Computed values

* amorphous SnO2-ZnO-GeO2 (molar ratio 48:37:15): r²SCAN+rVV10 (remark: a learned potential made the glass) harmonic heat capacity (100 K) 0.184 J/(g K), harmonic heat capacity (150 K) 0.269 J/(g K), harmonic heat capacity (200 K) 0.335 J/(g K), harmonic heat capacity (250 K) 0.385 J/(g K), harmonic heat capacity (300 K) 0.422 J/(g K), harmonic heat capacity (400 K) 0.469 J/(g K)
* amorphous HfO2-La2O3 (molar ratio 72.6:27.4): r²SCAN+rVV10 (remark: a learned potential made the glass) harmonic heat capacity (500 K) 0.334 J/(g K), harmonic heat capacity (600 K) 0.343 J/(g K)
* amorphous Hf53Zr47 oxide: r²SCAN+rVV10 (remark: a learned potential made the glass) harmonic heat capacity (100 K) 0.135 J/(g K), harmonic heat capacity (150 K) 0.207 J/(g K), harmonic heat capacity (200 K) 0.263 J/(g K), harmonic heat capacity (250 K) 0.305 J/(g K), harmonic heat capacity (300 K) 0.335 J/(g K), harmonic heat capacity (400 K) 0.373 J/(g K)
* amorphous Hf0.58La0.23Si0.14Al0.05O0.74N0.74: r²SCAN+rVV10 (remark: a learned potential made the glass) harmonic heat capacity (100 K) 0.126 J/(g K), harmonic heat capacity (150 K) 0.181 J/(g K), harmonic heat capacity (200 K) 0.224 J/(g K), harmonic heat capacity (250 K) 0.258 J/(g K), harmonic heat capacity (300 K) 0.283 J/(g K), harmonic heat capacity (400 K) 0.316 J/(g K)
* amorphous Al2O3-HfO2-SiO2 (molar ratio 30.7:45.8:23.5): r²SCAN+rVV10 (remark: a learned potential made the glass) harmonic heat capacity (100 K) 0.153 J/(g K), harmonic heat capacity (150 K) 0.243 J/(g K), harmonic heat capacity (200 K) 0.320 J/(g K), harmonic heat capacity (250 K) 0.381 J/(g K), harmonic heat capacity (300 K) 0.429 J/(g K), harmonic heat capacity (400 K) 0.496 J/(g K)
* amorphous Ge36Sb26Se38: r²SCAN+rVV10 (remark: a learned potential made the glass) harmonic heat capacity (100 K) 0.206 J/(g K), harmonic heat capacity (150 K) 0.242 J/(g K), harmonic heat capacity (200 K) 0.258 J/(g K), harmonic heat capacity (250 K) 0.267 J/(g K), harmonic heat capacity (300 K) 0.272 J/(g K), harmonic heat capacity (400 K) 0.277 J/(g K)
* amorphous Sb52Te36Sn12: r²SCAN+rVV10 (remark: a learned potential made the glass) harmonic heat capacity (500 K) 0.201 J/(g K), harmonic heat capacity (600 K) 0.201 J/(g K)
* amorphous In2O3-SnO2 (48.1 mol% In2O3, balance SnO2): r²SCAN+rVV10 (remark: a learned potential made the glass) harmonic heat capacity (100 K) 0.161 J/(g K), harmonic heat capacity (150 K) 0.235 J/(g K), harmonic heat capacity (200 K) 0.292 J/(g K), harmonic heat capacity (250 K) 0.333 J/(g K), harmonic heat capacity (300 K) 0.364 J/(g K), harmonic heat capacity (400 K) 0.401 J/(g K)
* amorphous SiO2-TiO2-Al2O3 (molar ratio 90.3:7.2:2.6): r²SCAN+rVV10 (remark: a learned potential made the glass) harmonic heat capacity (100 K) 0.262 J/(g K), harmonic heat capacity (150 K) 0.411 J/(g K), harmonic heat capacity (200 K) 0.536 J/(g K), harmonic heat capacity (250 K) 0.641 J/(g K), harmonic heat capacity (300 K) 0.730 J/(g K), harmonic heat capacity (400 K) 0.865 J/(g K)
* amorphous In2O3-SnO2-ZrO2 (molar ratio 62.6:29.3:8.1): r²SCAN+rVV10 (remark: a learned potential made the glass) harmonic heat capacity (500 K) 0.423 J/(g K), harmonic heat capacity (600 K) 0.435 J/(g K)
* amorphous HfO2-Nb2O5 (molar ratio 75.8:24.2): r²SCAN+rVV10 (remark: a learned potential made the glass) harmonic heat capacity (500 K) 0.391 J/(g K), harmonic heat capacity (600 K) 0.405 J/(g K)
* amorphous In2O3-Al2O3-SiO2-SnO2 (molar ratio 60.7:17.9:10.7:10.7): r²SCAN+rVV10 (remark: a learned potential made the glass) harmonic heat capacity (100 K) 0.172 J/(g K), harmonic heat capacity (150 K) 0.255 J/(g K), harmonic heat capacity (200 K) 0.321 J/(g K), harmonic heat capacity (250 K) 0.371 J/(g K), harmonic heat capacity (300 K) 0.408 J/(g K), harmonic heat capacity (400 K) 0.455 J/(g K)